Relaxed structures from a DFT study of these cases:
- MoO2Br2 adsorbed on a full inhibitor layer of butanethiol (bound by BuSH → C4H9S* + ½ H2; 5.9 per nm²) on bare Mo(110)
- the reaction MoO2Br2 → MoO2Br* + Br* at a full inhibitor layer of butanethiol (bound by BuSH → C4H9S* + ½ H2; 5.9 per nm²) on bare Mo(110)
- the reaction [C4H9S]* + MoO2Br2 → Br* + [C4H9S]MoO2Br* at a full inhibitor layer of butanethiol (bound by BuSH → C4H9S* + ½ H2; 5.9 per nm²) on bare Mo(110)
- the reaction MoO2Br2 → MoOBr2* + O* at a full inhibitor layer of butanethiol (bound by BuSH → C4H9S* + ½ H2; 5.9 per nm²) on bare Mo(110)
- MoO2Br2 adsorbed on a full inhibitor layer of butanethiol (bound by BuSH → C4H9S* + ½ H2; 5.9 per nm²), less one molecule per cell, on bare Mo(110)
- the reaction MoO2Br2 → MoOBr2* + O* at a full inhibitor layer of butanethiol (bound by BuSH → C4H9S* + ½ H2; 5.9 per nm²), less one molecule per cell, on bare Mo(110)
- the reaction [C4H9S]* + MoO2Br2 → Br* + [C4H9S]MoO2Br at a full inhibitor layer of butanethiol (bound by BuSH → C4H9S* + ½ H2; 5.9 per nm²), less one molecule per cell, on bare Mo(110)

They can include metastable forms and reference structures, such as a clean host or a free molecule. Learned potentials proposed many of the starting structures, and made any amorphous part.

A slab (BrC32H72Mo88S8), relaxed in r2SCAN+rVV10 with the first 44 atoms held:
201
Lattice="12.9631 0 0 -6.1003 11.8623 0 0 0 32.5" pbc="T T F"
Mo 6.482 0 6
Mo 9.15 0.539 6
Mo 11.819 1.078 6
Mo 1.525 1.618 6
Mo 4.194 2.157 6
Mo 6.863 2.696 6
Mo 9.532 3.235 6
Mo -0.762 3.774 6
Mo 1.906 4.314 6
Mo 4.575 4.853 6
Mo 7.244 5.392 6
Mo -3.05 5.931 6
Mo -0.381 6.47 6
Mo 2.288 7.01 6
Mo 4.957 7.549 6
Mo 7.625 8.088 6
Mo -2.669 8.627 6
Mo 0 9.166 6
Mo 2.669 9.706 6
Mo 5.338 10.245 6
Mo -4.957 10.784 6
Mo -2.288 11.323 6
Mo 0 0 8.223
Mo 2.669 0.539 8.223
Mo 5.338 1.078 8.223
Mo 8.007 1.618 8.223
Mo 10.676 2.157 8.223
Mo 0.381 2.696 8.223
Mo 3.05 3.235 8.223
Mo 5.719 3.774 8.223
Mo 8.388 4.314 8.223
Mo -1.906 4.853 8.223
Mo 0.763 5.392 8.223
Mo 3.431 5.931 8.223
Mo 6.1 6.47 8.223
Mo 8.769 7.01 8.223
Mo -1.525 7.549 8.223
Mo 1.144 8.088 8.223
Mo 3.813 8.627 8.223
Mo 6.482 9.166 8.223
Mo -3.813 9.706 8.223
Mo -1.144 10.245 8.223
Mo 1.525 10.784 8.223
Mo 4.194 11.323 8.223
Mo 6.861 2.693 10.448
Mo -0.804 3.807 10.412
Mo 7.251 5.391 10.434
Mo -3.067 5.973 10.427
Mo 2.325 6.979 10.425
Mo 4.962 7.551 10.426
Mo 7.591 8.105 10.435
Mo 0.001 9.132 10.442
Mo 2.652 9.731 10.396
Mo -2.27 11.294 10.392
Mo 9.167 0.557 10.462
Mo 11.815 1.095 10.487
Mo 1.52 1.62 10.472
Mo 4.194 2.126 10.475
Mo 9.528 3.26 10.456
Mo 1.904 4.308 10.512
Mo 4.565 4.821 10.486
Mo -0.372 6.483 10.463
Mo -2.668 8.62 10.497
Mo 5.361 10.258 10.466
Mo -4.959 10.781 10.515
Mo 0.378 11.846 10.466
Mo 1.177 8.072 12.543
Mo 3.796 8.669 12.544
Mo 2.957 0.353 12.615
Mo 5.491 1.152 12.631
Mo 8.006 1.624 12.586
Mo 0.162 2.806 12.604
Mo 5.716 3.759 12.611
Mo 8.364 4.3 12.568
Mo -1.889 4.87 12.555
Mo 0.789 5.445 12.622
Mo 6.142 6.448 12.568
Mo 8.761 6.976 12.617
Mo -3.85 9.632 12.616
Mo 1.558 10.783 12.56
Mo 4.132 11.313 12.633
Mo 2.988 3.248 12.71
Mo 3.494 5.988 12.737
Mo 6.43 9.137 12.745
Mo -1.19 10.252 12.691
Mo -5.99 11.85 12.698
Mo 10.578 2.142 12.804
Mo -1.574 7.543 12.796
S 1.581 1.639 14.078
S -0.125 8.804 14.349
S 4.847 7.581 14.362
S -1.314 3.597 14.484
S 2.504 4.771 14.565
S 7.467 10.345 14.575
S 10.171 0.641 14.747
S -3.049 6.623 14.689
Br 4.604 0.007 14.815
H 7.749 0.497 15.075
H 4.908 3.259 15.275
H 5.41 4.932 15.401
C 8.603 0.769 15.715
C 1.3 1.816 15.885
C 4.882 4.137 15.942
H 8.488 1.82 15.989
H 1.084 2.882 15.992
H 9.855 3.623 16.014
H 8.274 7.792 15.993
H -3.166 8.689 16.038
H 5.656 9.785 16.048
H 0.377 1.265 16.068
H 1.178 6.983 16.122
H 3.2 7.32 16.05
C -3.608 7.692 16.124
C 4.147 7.86 16.079
H 3.911 8.927 16.101
C 6.462 10.508 16.133
H 5.998 11.493 16.059
H 7.527 3.622 16.239
C 10.927 3.748 16.19
C 3.451 4.563 16.159
C -0.072 8.724 16.189
H -0.516 6.634 16.281
H -1.866 4.794 16.444
H 3.354 1.853 16.525
H 0.69 9.447 16.494
C 0.267 7.316 16.63
H -1.044 9.06 16.56
H 2.594 0.294 16.658
H 2.889 3.826 16.733
H 3.391 5.506 16.702
H 2.621 10.705 16.659
C 2.416 1.363 16.796
H 7.264 5.2 16.949
H 11.36 1.791 16.991
H 5.412 6.421 17.048
C 2.556 11.76 16.957
C 7.108 4.13 17.112
C 5.625 3.819 17.244
C 5.037 7.431 17.224
C 11.424 2.841 17.296
H 5.92 8.074 17.272
H 0.429 11.746 17.3
H 9.325 5.949 17.362
C -3.26 6.976 17.42
C 7.233 10.349 17.422
H -4.849 10.996 17.422
H 9.575 0.115 17.519
H 5.479 2.765 17.502
H -0.49 3.056 17.518
H -2.173 6.889 17.509
H 7.612 9.332 17.515
C 7.444 0.113 17.859
H 7.674 3.834 17.998
H 7.381 1.177 18.118
H 5.196 4.397 18.073
H 1.386 5.266 18.086
C 0.442 7.216 18.142
C 2.092 1.644 18.261
H 1.977 2.724 18.417
H 9.567 2.728 18.374
H -0.346 5.217 18.402
H 1.327 7.788 18.439
H 1.12 1.204 18.511
H 3.468 6.753 18.532
H 5.969 11.713 18.479
C 10.591 3.07 18.559
C 0.571 5.773 18.61
C 4.299 7.468 18.562
H -0.408 7.693 18.646
H 8.068 7.674 18.626
H 5.469 10.046 18.623
C 6.351 10.696 18.619
H 10.521 4.148 18.748
C -3.804 7.618 18.691
H 3.841 8.455 18.7
H -3.445 8.65 18.771
H 1.464 10.073 18.895
H 4.139 1.553 18.969
H 3.281 0.017 19.058
C 1.407 11.139 19.13
C 3.17 1.097 19.188
H 5.69 6.176 19.611
H 11.142 1.289 19.676
H 0.767 5.708 19.683
C 5.208 7.148 19.74
H 2.292 11.393 19.721
C 11.155 2.375 19.791
H 5.998 7.896 19.836
H 0.528 11.293 19.759
H 9.13 5.819 19.897
C -3.421 6.831 19.937
H -0.772 2.676 19.972
H -2.335 6.74 20.03
C 7.076 10.6 19.955
H -5.033 11.279 19.988
H 7.457 9.591 20.128
H 2.937 1.288 20.237
H 10.575 2.62 20.683
H 4.653 7.127 20.68
H 9.167 7.307 20.846
H 6.415 10.854 20.787

A slab (Br2C32H72Mo89O2S8), relaxed in r2SCAN+rVV10 with the first 44 atoms held:
205
Lattice="12.9631 0 0 -6.1003 11.8623 0 0 0 30" pbc="T T F"
Mo 6.482 0 6
Mo 9.15 0.539 6
Mo 11.819 1.078 6
Mo 1.525 1.618 6
Mo 4.194 2.157 6
Mo 6.863 2.696 6
Mo 9.532 3.235 6
Mo -0.762 3.774 6
Mo 1.906 4.314 6
Mo 4.575 4.853 6
Mo 7.244 5.392 6
Mo -3.05 5.931 6
Mo -0.381 6.47 6
Mo 2.288 7.01 6
Mo 4.957 7.549 6
Mo 7.625 8.088 6
Mo -2.669 8.627 6
Mo 0 9.166 6
Mo 2.669 9.706 6
Mo 5.338 10.245 6
Mo -4.957 10.784 6
Mo -2.288 11.323 6
Mo 0 0 8.223
Mo 2.669 0.539 8.223
Mo 5.338 1.078 8.223
Mo 8.007 1.618 8.223
Mo 10.676 2.157 8.223
Mo 0.381 2.696 8.223
Mo 3.05 3.235 8.223
Mo 5.719 3.774 8.223
Mo 8.388 4.314 8.223
Mo -1.906 4.853 8.223
Mo 0.763 5.392 8.223
Mo 3.431 5.931 8.223
Mo 6.1 6.47 8.223
Mo 8.769 7.01 8.223
Mo -1.525 7.549 8.223
Mo 1.144 8.088 8.223
Mo 3.813 8.627 8.223
Mo 6.482 9.166 8.223
Mo -3.813 9.706 8.223
Mo -1.144 10.245 8.223
Mo 1.525 10.784 8.223
Mo 4.194 11.323 8.223
Mo 9.135 0.54 10.447
Mo 11.788 1.09 10.419
Mo 6.838 2.724 10.444
Mo 1.89 4.336 10.443
Mo 7.26 5.368 10.431
Mo 2.306 7.001 10.439
Mo 4.968 7.546 10.45
Mo 7.609 8.094 10.437
Mo -2.656 8.612 10.446
Mo 2.655 9.726 10.436
Mo 5.365 10.218 10.426
Mo -2.31 11.341 10.424
Mo 0.396 11.847 10.435
Mo 1.534 1.594 10.453
Mo 4.182 2.162 10.463
Mo 9.55 3.237 10.485
Mo -0.763 3.764 10.473
Mo 4.551 4.861 10.459
Mo -3.047 5.933 10.456
Mo -0.397 6.46 10.508
Mo 0.011 9.168 10.452
Mo -4.956 10.782 10.459
Mo 12.924 0.009 12.587
Mo 5.315 1.052 12.569
Mo 7.98 1.609 12.575
Mo 0.342 2.658 12.576
Mo 3.102 3.255 12.605
Mo 0.878 5.442 12.649
Mo 6.143 6.468 12.575
Mo 8.759 6.983 12.584
Mo 1.165 8.067 12.61
Mo 3.827 8.662 12.558
Mo -3.802 9.692 12.563
Mo -1.156 10.256 12.565
Mo 4.212 11.278 12.571
Mo 10.653 2.11 12.652
Mo 5.763 3.768 12.702
Mo 8.386 4.299 12.681
Mo 3.444 5.915 12.684
Mo -1.501 7.58 12.701
Mo 6.503 9.165 12.716
Mo 2.624 0.509 12.777
Mo -1.928 4.795 12.761
Mo 1.51 10.777 12.759
S 9.035 0.361 14.341
S 4.779 7.373 14.343
S 3.962 1.891 14.381
S -0.171 4.118 14.386
S 0.124 9.377 14.381
S -4.904 10.903 14.383
S -2.831 6.487 14.461
S 7.215 3.558 14.691
H 7.456 5.761 15.722
H -2.667 8.385 15.865
H 2.197 4.487 16.024
H 11.3 0.744 16.056
C 7.287 4.753 16.112
C -2.789 7.328 16.117
H 0.272 10.952 16.129
C 9.188 0.391 16.177
H 1.033 0.586 16.164
C 4.033 2.312 16.187
H 4.207 3.391 16.176
C 0.16 3.851 16.184
C 4.648 7.2 16.177
C 0.176 9.864 16.168
C -5.005 11.357 16.187
H 0.339 2.778 16.273
H 6.051 1.636 16.402
H 10.355 2.175 16.446
H 4.848 6.146 16.378
H 3.608 7.414 16.43
H 6.608 8.048 16.392
H 2.243 9.364 16.408
H -0.731 6.949 16.55
H 9.176 7.182 16.539
H 7.004 10.958 16.544
H -2.901 11.087 16.482
H 3.099 11.204 16.477
H 8.279 0.867 16.554
C 10.443 1.1 16.642
H 3.033 2.127 16.584
H 9.345 4.426 16.619
H 6.301 4.715 16.585
H 1.11 5.73 16.596
H -0.807 9.62 16.576
H -0.765 4.088 16.713
C 1.337 4.662 16.681
H 5.3 9.152 16.787
C 5.63 8.109 16.89
C 5.114 1.596 16.971
C -1.705 6.816 17.035
H 1.149 8.151 17.038
C 1.301 9.233 16.956
C -3.836 10.874 17.016
H 4.854 0.541 17.094
C 8.36 4.289 17.083
H -3.892 9.786 17.126
H 8.247 3.208 17.237
H -1.836 5.741 17.187
C 10.674 0.835 18.128
C 1.675 4.305 18.126
H 3.744 4.949 18.096
H -0.184 1.36 18.177
H 1.913 3.238 18.2
H 5.558 3.309 18.184
H -1.597 8.594 18.242
H 1.468 10.954 18.226
H 2.432 0.753 18.274
C 5.295 2.256 18.338
H 8.416 6.059 18.321
C 1.397 9.868 18.342
H 4.723 11.62 18.271
C 8.311 4.975 18.445
H 6.142 6.706 18.424
C -1.724 7.518 18.39
C 5.785 7.738 18.362
C -3.822 11.537 18.393
H -1.264 2.674 18.649
H 2.613 6.192 18.626
H 7.733 8.657 18.624
H 3.518 9.552 18.617
H 9.765 1.086 18.688
H 7.331 1.578 18.689
C 11.854 1.595 18.71
C 2.833 5.122 18.675
H 0.791 4.451 18.756
H -2.714 7.396 18.845
H -1.774 10.967 18.835
H 4.345 2.258 18.88
H 7.321 4.816 18.888
H 0.34 7.086 18.906
H 4.809 7.748 18.852
H 0.467 9.684 18.89
H -4.801 11.427 18.869
H 10.378 4.587 18.978
C 6.744 8.664 19.095
H 6.384 9.697 19.084
C 6.362 1.592 19.197
C 2.582 9.368 19.151
C -0.658 6.998 19.343
H 2.511 8.294 19.34
C -2.756 10.969 19.318
H 6.094 0.561 19.433
C 9.378 4.452 19.396
H 9.244 3.384 19.585
H -0.819 5.945 19.582
H -2.991 9.941 19.602
H 3.043 4.859 19.712
H 12.004 1.339 19.758
H 6.489 2.123 20.142
H 6.871 8.373 20.139
H 2.648 9.871 20.118
H -2.679 11.561 20.23
H -0.659 7.55 20.285
H 9.352 4.966 20.359
O 2.729 2.331 20.589
O 0.768 0.505 21.423
Mo 1.518 1.994 21.735
Br -0.128 3.791 21.727
Br 2.459 2.012 23.964

A slab (Br2C32H72Mo89O2S8), relaxed in r2SCAN+rVV10 with the first 44 atoms held:
205
Lattice="12.9631 0 0 -6.1003 11.8623 0 0 0 30" pbc="T T F"
Mo 6.482 0 6
Mo 9.15 0.539 6
Mo 11.819 1.078 6
Mo 1.525 1.618 6
Mo 4.194 2.157 6
Mo 6.863 2.696 6
Mo 9.532 3.235 6
Mo -0.762 3.774 6
Mo 1.906 4.314 6
Mo 4.575 4.853 6
Mo 7.244 5.392 6
Mo -3.05 5.931 6
Mo -0.381 6.47 6
Mo 2.288 7.01 6
Mo 4.957 7.549 6
Mo 7.625 8.088 6
Mo -2.669 8.627 6
Mo 0 9.166 6
Mo 2.669 9.706 6
Mo 5.338 10.245 6
Mo -4.957 10.784 6
Mo -2.288 11.323 6
Mo 0 0 8.223
Mo 2.669 0.539 8.223
Mo 5.338 1.078 8.223
Mo 8.007 1.618 8.223
Mo 10.676 2.157 8.223
Mo 0.381 2.696 8.223
Mo 3.05 3.235 8.223
Mo 5.719 3.774 8.223
Mo 8.388 4.314 8.223
Mo -1.906 4.853 8.223
Mo 0.763 5.392 8.223
Mo 3.431 5.931 8.223
Mo 6.1 6.47 8.223
Mo 8.769 7.01 8.223
Mo -1.525 7.549 8.223
Mo 1.144 8.088 8.223
Mo 3.813 8.627 8.223
Mo 6.482 9.166 8.223
Mo -3.813 9.706 8.223
Mo -1.144 10.245 8.223
Mo 1.525 10.784 8.223
Mo 4.194 11.323 8.223
Mo 11.795 1.097 10.43
Mo 1.545 1.611 10.442
Mo 6.838 2.709 10.439
Mo 1.886 4.343 10.433
Mo 7.265 5.387 10.422
Mo 2.311 6.999 10.435
Mo 7.614 8.099 10.438
Mo -2.644 8.609 10.437
Mo 0.006 9.167 10.448
Mo 5.358 10.224 10.429
Mo -4.958 10.785 10.445
Mo -2.308 11.344 10.42
Mo 9.139 0.521 10.456
Mo 4.181 2.158 10.46
Mo 9.53 3.236 10.515
Mo -0.774 3.761 10.458
Mo 4.564 4.864 10.46
Mo -3.039 5.952 10.456
Mo -0.39 6.458 10.506
Mo 4.968 7.551 10.455
Mo 2.661 9.714 10.454
Mo 0.409 11.86 10.472
Mo 12.934 0.015 12.553
Mo 5.283 1.063 12.59
Mo 0.382 2.726 12.571
Mo 3.063 3.262 12.636
Mo 5.729 3.805 12.615
Mo 8.383 4.324 12.607
Mo 0.848 5.425 12.603
Mo 6.157 6.498 12.596
Mo 8.763 6.989 12.605
Mo 1.175 8.039 12.594
Mo 3.853 8.649 12.582
Mo -3.784 9.706 12.55
Mo -1.188 10.269 12.563
Mo 4.199 11.291 12.584
Mo 2.599 0.513 12.738
Mo 10.64 2.104 12.661
Mo 3.437 5.924 12.655
Mo 6.508 9.199 12.689
Mo 7.943 1.649 12.756
Mo -1.904 4.871 12.796
Mo -1.466 7.595 12.762
Mo 1.469 10.742 12.765
S -5.094 10.647 14.342
S 8.922 0.179 14.368
S 3.841 1.823 14.382
S -1.045 3.223 14.394
S 4.755 7.268 14.399
S 0.047 9.26 14.356
S 7.214 3.274 14.496
S -2.791 6.486 14.477
H 1.405 3.626 15.793
H 8.004 5.061 15.868
H 9.057 3.638 15.982
C 8.018 3.977 16.016
H 4.582 5.551 16.033
C 4.483 6.636 16.127
H 7.223 9.206 16.096
C 7.514 10.259 16.117
C 8.946 0.472 16.181
C 3.67 1.995 16.208
C -0.637 3.12 16.189
H 0.411 4.995 16.209
C -2.776 7.121 16.229
H -2.203 8.05 16.189
C 0.062 9.632 16.176
H 0.589 10.586 16.25
H 9.499 1.406 16.319
H 2.618 1.814 16.438
H -0.479 2.057 16.394
H 3.891 3.05 16.391
H 3.443 6.872 16.366
H 9.139 7.374 16.416
H -0.985 9.81 16.437
H 6.652 10.868 16.395
H 7.905 0.633 16.473
C 0.602 3.945 16.469
H 4.501 11.03 16.535
H 5.615 1.199 16.603
H -3.363 10.092 16.595
H 1.709 8.362 16.718
H 2.938 10.265 16.745
H -1.505 3.465 16.756
H 6.48 6.976 16.839
H 4.31 0.053 16.859
C 3.492 11.193 16.929
C 4.597 1.099 16.997
H 0.133 7.63 16.959
C -4.28 10.496 17.044
H -1.2 5.914 17.055
C 5.45 7.21 17.144
C 0.686 8.571 17.054
H 10.16 5.227 17.228
H 5.366 8.302 17.161
H -4.132 11.572 17.181
C 7.313 3.571 17.295
H 6.289 3.962 17.284
C -2.243 6.163 17.271
H 7.229 2.482 17.351
H 3.08 4.523 17.679
C 1.044 3.828 17.922
H 1.92 5.803 18.002
H 1.335 2.796 18.13
H 8.339 8.752 18.237
C 2.184 4.774 18.251
H 8.176 5.166 18.449
C -4.545 9.833 18.39
C 3.559 11.495 18.421
C 4.556 1.471 18.476
H 9.077 3.661 18.508
C 8.063 4.079 18.523
H 5.235 5.562 18.511
C 5.186 6.656 18.544
C 0.684 9.049 18.507
H 10.231 0.553 18.572
H 4.822 2.528 18.587
H 0.191 4.026 18.581
H 1.279 9.964 18.577
O -0.039 0.771 18.658
C -2.354 6.766 18.671
H -1.762 7.685 18.709
H 3.528 1.384 18.845
H 4.157 6.895 18.831
H -3.391 7.074 18.845
H -0.336 9.342 18.775
H 7.446 10.161 18.766
H 2.552 11.699 18.804
H 5.223 10.201 18.867
H 6.515 0.688 18.973
H 3.649 9.421 19.038
H -2.491 9.825 19.074
C 4.194 10.355 19.198
C 5.481 0.616 19.326
H 2.444 4.735 19.311
H 2.212 7.721 19.29
H -0.909 11.429 19.285
H 7.18 6.932 19.356
C -3.478 10.137 19.427
H 0.57 7.126 19.502
C 1.187 8.025 19.51
C 6.145 7.184 19.601
H -3.43 11.208 19.638
H -0.885 5.495 19.651
H 6.084 8.27 19.691
C 7.4 3.718 19.844
H 10.427 4.921 19.802
C -1.92 5.82 19.779
H 6.378 4.1 19.896
H 7.363 2.636 19.98
H 4.22 10.552 20.27
Mo -0.091 0.873 20.367
H 5.463 0.926 20.372
H -3.68 9.627 20.37
H 1.174 8.432 20.522
H 5.926 6.76 20.582
H 7.955 4.136 20.685
H -1.994 6.299 20.757
Br 10.906 2.162 21.044
O 6.779 11.212 21.11
Br 1.76 2.223 21.217

A slab (C32H72Mo88S8), relaxed in r2SCAN+rVV10 with the first 44 atoms held:
200
Lattice="12.9631 0 0 -6.1003 11.8623 0 0 0 27.5" pbc="T T F"
Mo 6.482 0 6
Mo 9.15 0.539 6
Mo 11.819 1.078 6
Mo 1.525 1.618 6
Mo 4.194 2.157 6
Mo 6.863 2.696 6
Mo 9.532 3.235 6
Mo -0.762 3.774 6
Mo 1.906 4.314 6
Mo 4.575 4.853 6
Mo 7.244 5.392 6
Mo -3.05 5.931 6
Mo -0.381 6.47 6
Mo 2.288 7.01 6
Mo 4.957 7.549 6
Mo 7.625 8.088 6
Mo -2.669 8.627 6
Mo 0 9.166 6
Mo 2.669 9.706 6
Mo 5.338 10.245 6
Mo -4.957 10.784 6
Mo -2.288 11.323 6
Mo 0 0 8.223
Mo 2.669 0.539 8.223
Mo 5.338 1.078 8.223
Mo 8.007 1.618 8.223
Mo 10.676 2.157 8.223
Mo 0.381 2.696 8.223
Mo 3.05 3.235 8.223
Mo 5.719 3.774 8.223
Mo 8.388 4.314 8.223
Mo -1.906 4.853 8.223
Mo 0.763 5.392 8.223
Mo 3.431 5.931 8.223
Mo 6.1 6.47 8.223
Mo 8.769 7.01 8.223
Mo -1.525 7.549 8.223
Mo 1.144 8.088 8.223
Mo 3.813 8.627 8.223
Mo 6.482 9.166 8.223
Mo -3.813 9.706 8.223
Mo -1.144 10.245 8.223
Mo 1.525 10.784 8.223
Mo 4.194 11.323 8.223
Mo 11.806 1.094 10.446
Mo 1.544 1.615 10.439
Mo 6.841 2.706 10.439
Mo 1.883 4.339 10.431
Mo 7.262 5.387 10.426
Mo 2.305 6.996 10.435
Mo 7.613 8.098 10.433
Mo -2.648 8.616 10.44
Mo 0.007 9.168 10.449
Mo 5.353 10.23 10.431
Mo -4.957 10.788 10.45
Mo -2.303 11.341 10.418
Mo 9.142 0.523 10.464
Mo 4.189 2.16 10.454
Mo 9.529 3.233 10.511
Mo -0.78 3.761 10.462
Mo 4.563 4.861 10.456
Mo -3.04 5.952 10.45
Mo -0.39 6.463 10.493
Mo 4.964 7.549 10.458
Mo 2.666 9.71 10.463
Mo 0.413 11.858 10.475
Mo 0 0.018 12.586
Mo 5.302 1.068 12.593
Mo 0.393 2.721 12.586
Mo 3.072 3.26 12.642
Mo 5.735 3.801 12.611
Mo 8.38 4.32 12.604
Mo 0.84 5.418 12.601
Mo 3.421 5.908 12.644
Mo 6.143 6.498 12.613
Mo 8.746 6.997 12.593
Mo 1.164 8.036 12.588
Mo 3.857 8.638 12.597
Mo 6.496 9.189 12.649
Mo -3.791 9.73 12.573
Mo -1.199 10.265 12.567
Mo 4.203 11.294 12.585
Mo 2.629 0.532 12.674
Mo 10.656 2.119 12.675
Mo -1.915 4.873 12.745
Mo -1.481 7.583 12.748
Mo 7.965 1.637 12.756
Mo 1.472 10.736 12.772
S 0.061 9.276 14.346
S 8.946 0.172 14.389
S 3.843 1.811 14.382
S -1.029 3.267 14.404
S 4.673 7.153 14.426
S -5.208 10.489 14.385
S 7.191 3.26 14.522
S -2.823 6.514 14.471
H 7.854 5.22 15.72
H 9.12 3.986 15.793
C 8.047 4.16 15.912
H 4.552 5.316 15.951
H -2.774 8.319 16.029
H 7.594 8.793 16.046
H 1.271 3.515 16.056
C 4.379 6.386 16.102
C 7.452 9.875 16.111
C 9.029 0.627 16.182
H 9.186 1.707 16.173
C 3.681 1.977 16.219
C -0.8 3.014 16.226
C -2.851 7.238 16.18
C 0.169 9.64 16.162
H 0.227 10.73 16.204
H -0.701 1.93 16.339
H 3.323 6.547 16.336
H 2.265 9.201 16.273
H 6.404 10.078 16.343
H 11.082 0.081 16.38
H 3.818 3.047 16.397
H 2.652 1.706 16.467
H 8.041 0.419 16.602
H 5.691 1.332 16.551
H -0.788 6.906 16.641
H 9.116 7.009 16.571
H -0.783 9.328 16.599
H -1.715 3.343 16.731
C 0.434 3.737 16.728
H 0.279 4.819 16.663
H -3.54 10.479 16.699
H 6.341 6.844 16.843
H 1.237 7.897 16.834
C 1.352 8.988 16.843
H 4.481 0.093 16.857
C 4.043 11.794 16.929
C 4.697 1.159 16.984
H 3.873 10.712 16.952
H -1.853 5.599 17.122
C -1.769 6.69 17.08
C -4.561 10.515 17.102
C 5.296 6.976 17.155
H 5.133 8.059 17.211
H -4.806 11.58 17.212
C 7.538 3.728 17.272
H 6.461 3.921 17.332
H 7.661 2.648 17.397
H 2.832 4.053 18.089
H 1.034 2.275 18.19
C 0.785 3.344 18.16
H 1.642 10.582 18.248
C 10.268 0.483 18.348
H 10.378 1.573 18.297
H 9.347 4.31 18.277
H 8.09 5.529 18.309
H -4.272 8.784 18.328
C 1.484 9.499 18.276
C 8.266 4.451 18.401
C 4.703 1.523 18.466
H 5.377 5.298 18.5
C 5.088 6.353 18.534
C -1.853 7.256 18.495
H -1.795 8.35 18.455
H 3.559 8.944 18.534
C -4.6 9.821 18.459
H 12.382 0.093 18.597
H 4.903 2.595 18.57
C 1.944 4.161 18.714
H 1.689 5.223 18.737
H -0.097 3.463 18.803
H 4.021 6.359 18.775
H 0.533 9.351 18.802
H 7.33 9.767 18.815
H 9.335 0.297 18.894
H 6.74 0.909 18.867
H 3.704 1.359 18.885
H -2.838 7.022 18.917
H 0.226 6.949 19.006
C 2.606 8.837 19.056
H -2.7 10.604 19.144
C 5.34 11.748 19.111
H 2.42 7.767 19.178
H 5.239 10.663 19.194
H -0.558 11.523 19.195
C 5.734 0.734 19.259
C -0.763 6.713 19.406
H 6.931 7.106 19.405
H -0.831 5.626 19.493
C -3.731 10.515 19.495
C 5.863 7.072 19.63
H 2.209 3.856 19.729
H 5.519 8.104 19.734
H -4.096 11.526 19.695
C 7.846 3.966 19.782
H 8.087 2.908 19.91
H 6.769 4.078 19.929
H 11.514 0.293 20.122
H 2.717 9.271 20.052
H 5.735 1.014 20.315
H -0.826 7.136 20.411
H -3.716 9.972 20.443
H 8.35 4.523 20.574
H 5.741 6.582 20.598
